- hexagonal La2O3 [P-3m1], vacancy of O next to a vacancy of O, charge +1, spin 1/2, on the O site with 6 La at a mean 2.73 Å and the O site with 4 La at a mean 2.39 Å, about Cs symmetry, nucleus: La with 6 O at 2.33 to 2.74 Å, 6.94 Å from the atom with the most spin: HSE06 (remark: hardly checked against measurements for such a metal; the orbital term is left out, and may be large; the isotropic part lacks core polarization) lanthanum-139 principal hyperfine constant closest to zero 67.3 MHz, principal ¹³⁹La hyperfine coupling of second-largest magnitude 67.7 MHz, eigenvalue of the ¹³⁹La hyperfine interaction tensor with the largest absolute value 111 MHz